Computed values

Cu(111) (clean surface), surface Cu atom (bonded to 9 Cu, and to C of the adsorbate; 0.1 Å above the adsorbate-free surface's top heavy atom) beside reacted LaCp3 (split into C10H10La (on Cu) and C5H5 (on Cu)), coverage 1.14 × 10¹⁴ cm⁻²
functional: r²SCAN on r²SCAN+rVV10 geometries
remark: other products may be lower
net Bader charge of the copper atom in the ground state: 0.11 e
Q_Bader of Cu (final state, incl. core-hole charge): 0.60 e